Calculated properties

Compound, Symmetry, System, Method, Remark, Result
(010)-oriented W2TeS3 surface, #44, -, "the study of a molecule's splitting in DFT (r2SCAN, on a path from the gas that only a learned potential relaxed)", on (010), "Ea(H2(g) dissociative adsorption, r2SCAN) 0 eV"
(100)-oriented BaLaCuO5B surface, #100, -, DFT (r2SCAN), may be polar, surface energy per unit area 1.64 J/m2
(01-12)-oriented Rh3Sr2Ge surface, #166, -, DFT (r2SCAN), -, surface energy per unit area 1.06 J/m2
(001)-oriented Ta2ZrB4 surface, #71, -, DFT (r2SCAN), -, work function 4.03 eV
Fe3Co7, C2/m, dilute Nb solute, DFT (r2SCAN), -, niobium heat of solution 0.58 eV; solution enthalpy ΔH_sol of Nb at the solid solubility limit 0.84 eV; ΔV per Nb atom 6.6 Å³
Ti3HfN2, #38, -, DFT (r2SCAN), -, ΔEf -1.42 eV per atom
InGe2SbTe5, #156, -, HSE06 with spin-orbit coupling, -, decrease in the HSE06 bandgap on including SOC 0.00 eV
K3Cr(O2)4 (potassium tetraperoxochromate(V)), #121, -, DFT (r2SCAN), the magnetic order is undecided, net magnetic moment μ 0.08 μB per atom